Simulation summary

the gas-phase abstraction Cu(iPr-amd) + CH3 → Cu(CH3CH(CH3)NC(CH3)NC(CH3)CH3) + CH4, iPr-amd: N,N'-diisopropylacetamidinate / ωB97M-V//ωB97X-D3(BJ) / Eckart tunneling factor at the highest transition state (100 °C): 1 / Eckart tunneling factor at the highest transition state (200 °C): 1 / Eckart tunneling factor at the highest transition state (300 °C): 1 / Eckart tunneling factor at the highest transition state (400 °C): 1
gas-phase abstraction Mo(PhEt)2 + OH → Mo(cyclo[C(CHCH3)CHCHCHCHCH])(PhEt) + H2O, PhEt: ethylbenzene / ωB97M-V//ωB97X-D3(BJ) / Eckart tunneling factor at the highest transition state (100 °C): 1 / Eckart tunneling factor at the highest transition state (200 °C): 1 / Eckart tunneling factor at the highest transition state (300 °C): 1 / Eckart tunneling factor at the highest transition state (400 °C): 1
gas-phase reaction HfCp2Cl2 + cyclo[OSiH2OSiH2] → Hf(OSiH2OSiH2Cl)Cp2Cl, second reactant: a molecular model of a siloxane ring of two Si; surface modeled: silica / ωB97M-V//ωB97X-D3(BJ) / Eckart tunneling factor at the highest transition state (100 °C): 1 / Eckart tunneling factor at the highest transition state (200 °C): 1 / Eckart tunneling factor at the highest transition state (300 °C): 1 / Eckart tunneling factor at the highest transition state (400 °C): 1
gas-phase addition pathway from MoO2Br2 + HCl to MoO(OH)Br2Cl / ωB97M-V//ωB97X-D3(BJ) / Eckart tunneling factor at the highest transition state (100 °C): 1.8 / Eckart tunneling factor at the highest transition state (200 °C): 1.4 / Eckart tunneling factor at the highest transition state (300 °C): 1.3 / Eckart tunneling factor at the highest transition state (400 °C): 1.2
gas-phase ligand exchange ScCp3 + Al(CH3)3 → Sc(CH3)Cp2 + Al(CH3)2Cp / ωB97M-V//ωB97X-D3(BJ) / Eckart tunneling factor at the highest transition state (100 °C): 1 / Eckart tunneling factor at the highest transition state (200 °C): 1 / Eckart tunneling factor at the highest transition state (300 °C): 1 / Eckart tunneling factor at the highest transition state (400 °C): 1
the gas-phase reaction MoCl5 + SiH(OSiH3)3 → MoHCl4 + SiCl(OSiH3)3, second reactant: a molecular model of a hydride; surface modeled: silica / ωB97M-V//ωB97X-D3(BJ) / Eckart tunneling factor at the highest transition state (100 °C): 1 / Eckart tunneling factor at the highest transition state (200 °C): 1 / Eckart tunneling factor at the highest transition state (300 °C): 1 / Eckart tunneling factor at the highest transition state (400 °C): 1
the gas-phase ligand exchange NbH3Cp2 + SiH3N(CH3)2 → NbH2(N(CH3)2)Cp2 + SiH4 / ωB97M-V//ωB97X-D3(BJ) / Eckart tunneling factor at the highest transition state (100 °C): 1.1 / Eckart tunneling factor at the highest transition state (200 °C): 1 / Eckart tunneling factor at the highest transition state (300 °C): 1 / Eckart tunneling factor at the highest transition state (400 °C): 1